First-principles data

Within r2SCAN, P at the O position (PO) (3-fold site) in tilasite (CaMgAsO$_4$F) (dopant: P, 4.17%) is found to have a calculated maximum bandgap in the neighbourhood of the Fermi energy of 1.992 eV and a calculated energy separation between the highest filled and lowest empty states of 1.180 eV. Sn at the P position (Sn$_\text{P}$) in F1 Li1 O4 P1 V1 [#2] (1 of 4 replaced) was studied in PBEsol, where its calculated maximum bandgap in the neighbourhood of the Fermi energy equals 1.915 eV and its calculated energy separation between the highest filled and lowest empty states equals 0.060 eV. Within EAM (force field), Al1 Mo6 Ti2 [#12] is found to have a volume of 16.3 Å^3/atom. Ag2 Ge1 Te3(010) surface [#44] (13.1 Å thick film) was studied in PBEsol, where its surface formation energy equals 0.24 J/m^2. Cr1 Lu1 O4(110) surface [#141] (9.9 Å thick film) was studied in r2SCAN, where its work function Φ equals 5.15 eV. N1 O2 Tl1 [#152] was studied in MS1 (remark: doubtful: it includes the strain energy of another functional's geometry), where its formation enthalpy equals -0.33 eV per atom. As measured, N1 O2 Tl1 (cubic, Pm-3m) has a formation enthalpy of -142 kJ/mol (298 K). Ag1 Se2 Y1(100) surface [#113] (13.2 Å thick film) was studied in TASK, where its ionization potential (IP) equals 6.07 eV. Within PBEsol, a (100) thin film of As3 Ba2 Ta1 (around 13 Å in thickness, indices relative to the ordered structure's axes, outermost As exchanged for Bi) is found to have an average nearest-neighbour interatomic distance of 2.827 Å, an out-of-plane distance between the outermost atoms of 11.47 Å and a d$_{NN}$ between a substituted site and the rest of the film of 2.952 Å. Ru1 Ti3(100) surface [#71] (9.2 Å thick film) was studied in HSEsol, where its work function Φ equals 3.25 eV. Within HSE06, P at the O position (PO) in anatase TiO$_2$ (1 of 20 replaced) is found to have a calculated maximum bandgap in the neighbourhood of the Fermi energy of 1.870 eV, a calculated energy separation between the highest filled and lowest empty states of 1.870 eV, a total spin magnetic moment of the cell of 1 μB and a largest local magnetic moment (spin contribution) of 0.459 μB. Experiment gives undoped TiO2 (anatase, I41/amd) a band gap of 3.2 eV (bulk). Al1 Ca1 Cu1 Zn1 [#160] was studied in r2SCAN+D3(BJ), where its electronic density of states near the Fermi level (within about 0.2 eV) equals 0.387 states/eV per atom and its Fermi velocity averaged over the Fermi surface equals 7.124 10⁵ m/s. Au at the In position (AuIn) in thortveitite-type In$_2$Si$_2$O$_7$ (1 of 6 replaced) was studied in PBEsol (remark: doubtful), where its calculated maximum bandgap in the neighbourhood of the Fermi energy equals 1.028 eV. Within rVV10, a 2D form of Mo1 Se4 Ta1 [#6] (1 layer thick) is found to have a work function Φ of 5.54 eV. Within r2SCAN, Ge3 Si5 Sn2 [#44] is found to have a calculated maximum bandgap in the neighbourhood of the Fermi energy of 0.243 eV and a calculated energy separation between the highest filled and lowest empty states of 0.243 eV. Cd1 Cl6 Cs1 Tl1(11$\bar{2}$0) surface [#149] (13.6 Å thick film) was studied in PBEsol, where its surface formation energy equals 0.13 J/m^2. Hf1 Nb2 Si2 Zr1 [#107] was studied in PET-OMAD-S (machine-learned potential), where its formation enthalpy equals -0.76 eV per atom. Ca2 Cu1 Pt3 [#166] was studied in SCAN+rVV10, where its electronic density of states near the Fermi level (within about 0.4 eV) equals 0.493 states/eV per atom. Cl at the O position (ClO) (6-fold site) in Nb1 O8 Sr6 [#139] (1 of 16 replaced) was studied in SevenNet-l3i5 (machine-learned potential), where its substitution energy E$_{sub}$ equals 3.89 eV. Within HISS, the (110) surface of Sr3YZn4 [P4/mmm] (10.6 Å film) is found to have a work function Φ of 2.96 eV. Within r2SCAN, neutral interstitial La (La$_\text{i}$) in Ag3 La4 Pd1 [#25] (simulation box of 32 atoms) is found to have a maximum host-atom displacement Δr$_{max}$ of 0.410 Å. Hf1 S6 Sn2 [#162] was studied in rVV10, where its calculated band-gap energy equals 0.31 eV. Na1 S2 Sc1(11$\bar{2}$0) surface [#166] (5.6 Å thick film) was studied in PBEsol, where its electron affinity χ equals 3.42 eV. Within PBEsol, a neutral Y antisite on the Sn site (YSn) in Co1 Sn2 Y6 [#157] (relative to the pure elements, supercell of 27 atoms) is found to have an E$_f$ of 2.16 eV. Within r2SCAN, a neutral Ga-on-Y antisite in Mg3Y3Cu2Ga [P31m] (27-atom cell) is found to have an electronic density of states near the Fermi level (within about 0.4 eV) of 0.617 states/eV per atom. Ga3 In3 S1 Te5 [#8] was studied in LDA, where its electron effective mass m* equals 0.25 m_0. La1 Rh1 Si2(001) surface [#63] (6.3 Å thick film) was studied in PBEsol, where its average nearest-neighbour interatomic distance equals 2.570 Å, its vertical distance between the film's topmost and bottommost nuclei equals 4.115 Å and its shortest interatomic distance equals 2.357 Å. Ge3 Ni1 Pd3 Si1 [#6] was studied in PBEsol, where its calculated band-gap energy equals 0.00 eV. Within evGW0@r2SCAN, a (010) thin film of As1 Ir1 Te1 (approximately 12 Å thick, with Se on the outermost Te sites) is found to have a calculated band-gap energy of 1.42 eV. The (110) surface of MgSc3Fe2 [P4/mmm] (11.0 Å film) was studied in HSE12s, where its calculated band-gap energy equals 0.00 eV. Within r2SCAN+D3(BJ), In2Te5 [C2/m] is found to have a formation enthalpy of -0.31 eV per atom. As measured, In2Te5 (phase not stated) has a formation enthalpy of -175.3 kJ/mol (298.15 K). Hg1 S3 Sn2 [#139] was studied in SevenNet-l3i5 (machine-learned potential) (remark: without LO-TO splitting), where its highest optical phonon frequency at Γ equals 223 1/cm. Within PET-OMat-S+D3(BJ) (machine-learned potential), In1 Se3 [#1] is found to have a polycrystalline shear modulus in the Voigt-Reuss-Hill approximation of 10.27 GPa, a Young's modulus (Voigt–Reuss–Hill average) of 26.54 GPa and a polycrystalline Poisson's ratio ν (Hill average) of 0.292.